DFT results

r²SCAN run on Cd4Tl3 in R-3m finished: density = 9.61 g/cm³, cohesive energy = 1.47 eV/atom, states at Fermi level = 0.423 per eV per atom